Task: estimate the DFT (r2SCAN) result for the Si_Al–C_Al complex in alpha-aluminium oxide (charge -1, C1 symmetry, local vibrational mode: the 5th highest of 5, mostly of atoms other than the defect's C and Si) (remark: its lab check passed, but had no case like this; may lie within the host's longitudinal optical band).
Answer: isotope shift of the harmonic wavenumber (¹³C in place of ¹²C at the defect's C) -1.2 cm-1 and isotope shift of the harmonic wavenumber (³⁰Si in place of ²⁸Si at the defect's Si) -1.1 cm-1

Task: estimate the r2SCAN ΔSCF on r2SCAN+rVV10 geometries result for an O atom (in a molecule with no bond to the surface; bonded to C and Si; accepting 2 H bonds from O) of intact adsorbed SiMe3(OEt) on (OH + H)/Si(100)-(2×1) (one pair per dimer, all OH on one side of the row) (θ = 0.85 nm⁻²) (remark: its lab check passed, but had no case like this; the surface is metastable, as it has a lower form).
Answer: core-level O 1s binding energy (from the vacuum level of the adsorbate-free surface, calibrated to one measured line) 537.48 eV

Q: What does ωB97X-D3(BJ) give for the gas-phase abstraction Ru(C2H5)Cp(CO)2 + Br → Ru(CH3CH)Cp(CO)2 + HBr?
A: The Hirshfeld charge on the Ru in the first product is 0.33 e, the Br-H distance (new bond in the second product) is 1.42 Å, the Br-H Mayer bond order (new bond in the second product) is 0.99 and the Hirshfeld charge on the Br in the second product is -0.10 e.

Q: What does transition-state theory on rev-vdW-DF2//r2SCAN+rVV10 give for the reaction O-SiH3* + MeNH2 → O-SiH2(NHMe)* + H2 (co-reactant's ligand exchange; following O-H* + SiH3(NiPr2) → O-SiH3* + HNiPr2; the grafted Si is bonded to one O of the surface) on OH-terminated α-cristobalite SiO2(101) with 4.9 OH nm⁻² as single silanols (1.63 nm² surface cell) (remark: r2SCAN+rVV10 missed its lab check on barriers; a higher saddle may lie on the way)?
A: The log10 of the rate of crossing the barrier in s⁻¹ (from the gas at 1 Torr, per free site, 100 °C) is -5.5, the log10 of the rate of crossing the barrier in s⁻¹ (from the gas at 1 Torr, per free site, 200 °C) is -4.5, the log10 of the rate of crossing the barrier in s⁻¹ (from the gas at 1 Torr, per free site, 300 °C) is -3.8, the log10 of the rate of crossing the barrier in s⁻¹ (from the gas at 1 Torr, per free site, 400 °C) is -3.4, the log10 of the rate constant of crossing the barrier in s⁻¹ (from the adsorbed state, 100 °C) is -5.5 and the log10 of the rate constant of crossing the barrier in s⁻¹ (from the adsorbed state, 200 °C) is -2.2.

Task: estimate the harmonic transition-state theory on rev-vdW-DF2 result for the reaction CH3* + O* → CH2* + OH* on the Ir(100) surface (remark: this method missed its lab check on barriers; a lower minimum lies just before the saddle).
Answer: log10 of the forward rate constant in s⁻¹ (200 °C, per site at unit coverages) 5.8, log10 of the forward rate constant in s⁻¹ (300 °C, per site at unit coverages) 7.0 and log10 of the forward rate constant in s⁻¹ (400 °C, per site at unit coverages) 7.9

Task: estimate the rev-vdW-DF2//r2SCAN+rVV10 result for the reaction O(surface) + Br2(g) → 2 Br(surface) + 1/2 O2(g) on TiO2-terminated tetragonal SrTiO3(001), initially bare, with 2.5 O per nm² each replaced by 2 Br (surface unit cell of 1.21 nm²) (remark: not checked against measurements; a rebuilt layer, which a real surface needn't reach).
Answer: mean reaction energy (from zero up to this coverage) -0.26 eV

Task: estimate the r2SCAN on HSE06 geometries result for the V_O–Ti_Zr complex in monoclinic zirconium oxide (P21/c) (charge +1, spin 1/2, on the O site with 3 Zr at a mean 2.09 Å, about C1 symmetry, nucleus: Zr with 6 O at 2.00 to 2.25 Å, 3.59 Å from the atom with the most spin) (remark: hardly checked against measurements for such a metal; the isotropic part lacks core polarization; in a test radical the isotropic part was over 25% off the all-electron value).
Answer: axial ⁹¹Zr hyperfine coupling b (A∥ = a + 2b) -1.44 MHz

Task: estimate the RPBE//rev-vdW-DF2 result for the elementary step SiCl4* → SiCl3* + Cl* on NiSi(111) (Ni/Si termination) precovered with 1.9 cyclopentadienyl (Cp) per nm² (1.54 nm² surface supercell) (remark: the saddle is mainly another motion than the bond's breaking; the reactant is unbound in this method, so this means little).
Answer: activation barrier from the adsorbed reactant 0.84 eV

Task: estimate the DFT (r2SCAN) result for interstitial H near SiO2 on polar Al0.25Ga0.75N faces (1.0 Å into the amorphous SiO2 from interface 1, the metal face, (0001), of Al0.25Ga0.75N against SiO2, bonded to 1 O at charge +1, bonded to 1 Ga at charge -1, Fermi level at the VBM of Al0.25Ga0.75N, against H2 molecules) (remark: one site in one model; not checked against measurements).
Answer: formation energy (charge +1) -2.24 eV and formation energy (charge -1) 2.10 eV

Task: estimate the r2SCAN+rVV10 result for the removal of one surface atom as Si(g) on monolayer-H-terminated 4H-SiC(000-1), one H per surface C atom, after adsorbing 6.1 O per nm² (surface unit cell of 0.98 nm²) (remark: not checked against measurements; a rebuilt layer, which a real surface needn't reach; an upper bound; on the hexagonally stacked one of this polytype's two terraces; this coverage is unstable against its neighbours, or a lower structure was missed).
Answer: removal energy (at the easiest site found, with any ligands taken from the surface) 9.97 eV

Task: estimate the RPBE on r2SCAN geometries result for In on Si's site in NbSi2 (P6222) (remark: not checked against measurements).
Answer: solution energy (against bulk In and bulk Si) 1.93 eV

Q: What does DFT (r2SCAN) give for an O atom (bonded to 4 In; 3.41 Å from the defect) at interstitial H (charge -1; as a hydroxyl; nearest metals In at 2.6 Å, In at 2.7 Å, In at 2.7 Å, In at 2.9 Å and In at 3.5 Å) in In2O3 with an amorphous structure (remark: such values missed their lab check; a learned potential made the glass; it may ionize in a larger cell; metals trap two of the electrons, and in HSE06 such forms are almost never as stable as charge +1; includes a lasting rearrangement of the glass)?
A: The quadrupole coupling C_Q of ¹⁷O is -1.43 MHz and the field-gradient asymmetry η is 0.65.

Q: What does TASK on r2SCAN geometries give for AlSb:Se (F-43m, [Se] = 1.1×10²¹ cm⁻³, 6.25% of the Sb sublattice) (regular array of uncharged dopant atoms, r2SCAN+rVV10-optimized cell of the undoped host, spin-orbit effects omitted) (remark: not checked against measurements; one dopant per cell can't show mixed charge states)?
A: The number of free electrons per dopant is 1.

Q: What does CCSD(T)//ωB97X-D3(BJ) give for the gas-phase dissociative ionization e⁻ + La(OH)(OEt)2 → La(OH)(OEt)⁺ + OEt + 2 e⁻ (remark: not checked against measurements; a structure keeps a stray imaginary mode)?
A: The thermochemical threshold energy at 0 K is 9.53 eV.

Q: What does r2SCAN+rVV10 give for a surface O atom (bonded to 2 Hf, and to W of the adsorbate; 0.2 Å below the adsorbate-free surface's top heavy atom) beside reacted WF6 (split into F5H2NW (with NH2 from the slab, on Hf and O) and F (on Hf)) on aminated m-HfO2(001) (3.8 μ-NH2 nm⁻², 3.8 μ-OH nm⁻²) (θ = 0.95 nm⁻²) (remark: the surface is metastable, as it has a lower form; other products may be lower)?
A: The shortest bond length O-Hf is 2.10 Å, the longest bond length O-Hf is 2.13 Å and the bond length O-W (to the adsorbate) is 1.99 Å.

Q: What does ωB97M-V/SMD//B3LYP-D4 give for the third transition state in the aqueous cleavage of the Ge-H bond of GeH2(GeH3)-H (a cluster model of germanium) by NH2O⁻ (3 further explicit waters, etchant at 1 mol/L, associative path; at this point: H transfer)?
A: The intrinsic atomic orbital charge on the central Ge is 0.68 e and the intrinsic atomic orbital charge on the leaving H is -0.46 e.

Task: estimate the rev-vdW-DF2 result for Co in place of one Ru atom 3.0 Å below the Ru(10-10) surface (remark: this method missed its lab check on pure metals; its moment differs between functionals, so its structure may too; a lower magnetic state may have been missed).
Answer: substitution energy (Co taken from ferromagnetic solid Co, Ru returned to solid Ru) 0.42 eV

Task: estimate the LAK on r2SCAN geometries result for a Zn atom (bonded to 4 O; 3.57 Å from the defect) at interstitial H (charge +1; as a hydroxyl; nearest metals Ga at 2.4 Å, Zn at 2.6 Å, Ga at 3.2 Å, Zn at 3.4 Å and Zn at 3.6 Å) in amorphous oxide of Ga and Zn in the atomic ratio 1:1 (remark: such values missed their lab check; a learned potential made the glass; includes a lasting rearrangement of the glass).
Answer: quadrupole coupling C_Q of ⁶⁷Zn 22.0 MHz

Task: estimate the DFT (r2SCAN) result for GaP:Ge (F-43m, [Ge] = 1.5×10²¹ cm⁻³, 6.25% of the Ga sublattice) (periodically repeated neutral dopants, lattice constants fixed at the undoped r2SCAN values, no SOC) (remark: not checked against measurements).
Answer: spectral weight kept by the unfolded band (at the Fermi surface) 53 %, share of the band on Ge (at the Fermi surface) 19 % and share of the band on the replaced atom before doping (at the Fermi surface) 3.8 %

Q: What does transition-state theory on r2SCAN+rVV10 give for one N2 molecule in amorphous-phase TiO2 (remark: not checked against measurements; a learned potential made the glass; uncertain by an order of magnitude or more; a real film may be far more permeable; in some cells the gas only turns or shifts at the saddle, or the barrier is only a lower bound for its path, or a lower path may be missing, or one of the path's saddles is unconfirmed, so the barrier may be too low)?
A: The log10 of the permeability in mol/(m s Pa) (dilute gas, 25 °C, median over 5 cells) is -84.0, the log10 of the permeability in mol/(m s Pa) (dilute gas, 200 °C, median over 5 cells) is -58.9 and the log10 of the permeability in mol/(m s Pa) (dilute gas, 400 °C, median over 5 cells) is -46.1.

Task: estimate the hybrid DFT (HSE06) result for a near-interface Si vacancy in Si2N2O/Si(001) (5.2 Å into Si from interface 1, 4-fold Si-coordinated site) (remark: one site in one model; a nearby site is lower; a lower state of another sort isn't counted; this method missed its lab check).
Answer: effective correlation energy U (charge +1) -0.07 eV, effective correlation energy U (charge 0) 1.20 eV and effective correlation energy U (charge -1) 0.17 eV

Q: What does hybrid DFT (HSE06) give for the Li_Ga–As_N complex in gallium(III) nitride (lowest-energy structure taken separately for each charge) (remark: not checked against measurements)?
A: The change in formation energy at a hydrostatic volume change of -1.5% (charge -2, Fermi level at the valence band top) is 302 meV, the change in formation energy at a hydrostatic volume change of +1.5% (charge -2, Fermi level at the valence band top) is -304 meV, the change in formation energy at -2% biaxial strain in the (001) plane (charge -2, Fermi level at the valence band top) is 494 meV, the change in formation energy at +2% biaxial strain in the (001) plane (charge -2, Fermi level at the valence band top) is -860 meV, the change in formation energy at -1% strain under uniaxial stress along [100] in the most favourable orientation (charge -2, Fermi level at the valence band top) is 13 meV and the change in formation energy at +1% strain under uniaxial stress along [100] in the most favourable orientation (charge -2, Fermi level at the valence band top) is -170 meV.

Q: What does one-shot HSE06 on r2SCAN+rVV10 orbitals and geometries give for a freestanding Ga2O3 membrane with (010) faces and 7 cation layers, taken from the β polymorph (C2/m) (indices defined for lattice constants 12.2, 3.0, 5.8 Å, nothing adsorbed) (remark: this method missed its lab check; the k-mesh can miss a band edge)?
A: The ionisation energy (from the bulk band edge, mean of both faces) is 9.31 eV.

Task: estimate the HSE06 on r2SCAN geometries result for an O atom (bonded to 3 In and 1 Ga; 2.70 Å from the defect) at an O vacancy holding one H (charge +1; as H on metal; the missing O was bonded to 3 In and 1 Ga; nearest metals In at 2.0 Å, In at 2.4 Å, Ga at 2.5 Å, In at 2.6 Å and In at 2.8 Å) in amorphous oxide of In and Ga in the atomic ratio 3:1 (remark: such values missed their lab check; a learned potential made the glass; includes a lasting rearrangement of the glass).
Answer: quadrupole coupling C_Q of ¹⁷O -2.96 MHz